Computed values

| formula | symmetry | functional | electrons per atom (filled shells, Hf 5d) | band centre from the valence band top (filled shells, Hf 5d) [eV] | electrons per atom (filled shells, O 2p) | band centre from the valence band top (filled shells, O 2p) [eV] | electrons per atom (filled shells, N 2p) | band centre from the valence band top (filled shells, N 2p) [eV] |
|---|---|---|---|---|---|---|---|---|
| Hf2 N2 O1 | P1, No. 1 | r2SCAN | 1.9 | -3.37 | 5.0 | -4.16 | 4.2 | -2.21 |